Calculations on Ag2Al2Se3Te [C2] with HSEsol yield a cell volume per atom of 25.4 Å³/atom. With r2SCAN+rVV10, we obtain for the As2CdSn2 (001) surface [I4_1/amd] a γ_surf of 0.55 J/m2. With HSE06, we obtain for AgInTe3Zn [Cm] a magnetic moment of 0.00 Bohr magnetons per atom. Calculations on the α-tetraarsenic tetrasulfide (10-4) surface with r2SCAN+rVV10 yield a γ_surf of 0.19 J/m2. Calculations on IrZnZr [Cmcm] with r²SCAN yield a cell volume per atom of 17.1 Å³/atom. With r²SCAN, we obtain for Co2Fe8Ge [P-1] a heat of formation of -0.10 eV/atom. Calculations on chalcopyrite ZnSnP2 [I-42d] (no spin) with r²SCAN yield a volumetric mass density of 4.52 g/cm3 and a cohesive energy of 3.15 eV/atom. As measured, ZnSnP2 (chalcopyrite, I-42d) has a density of 4.527 g/cm³ (X-ray). With derived from HSE06, and from the study of doping limits (r2SCAN, against HSE06's band edges), we obtain for Cd2O3Zn [Imm2] an energy difference between the n-type and p-type doping limits of 3.31 eV.